Calculated properties

Q: What does HSE give for O vacancy with added F near the amorphous HfO2/amorphous Al2O3 interface (at a depth of 1.9 Å in amorphous HfO2 from interface 1) (remark: one site in one model; not checked against measurements)?
A: The binding energy (positive if bound) relative to interstitial F 5.2 Å into the amorphous HfO2 (Fermi level at the CBM of amorphous HfO2) is -1.49 eV.